crystal & symmetry & system & functional & remark & result \\
\hline
diamond cubic Si & - & complex of a substitutional Au impurity and an interstitial vanadium atom, total magnetic moment 2 μB for q = 0 and 3 μB for q = -1 & r²SCAN & such barriers missed their lab check, and real ones can be far lower & classical capture barrier from the configuration-coordinate curves (electron capture at charge 0) 0.06 eV; Marcus capture barrier (electron capture at charge 0) 0.06 eV; Marcus capture barrier (hole capture at charge -1) 1.13 eV \\
hexagonal La$_{2}$O$_{3}$ & P$\bar{3}$m1, trigonal & C at the O position, spin magnetic moments of 0 and 1 μB in charge states +4 and +3, respectively, metastable in charge state +3 & HISS & it has rearranged away from the named sites; one charge is never the lowest (negative U); the host also self-traps holes; such barriers missed their lab check, and real ones can be far lower & classical capture barrier from the configuration-coordinate curves (hole capture at charge +3) 0.70 eV; Marcus capture barrier (hole capture at charge +3) 0.93 eV \\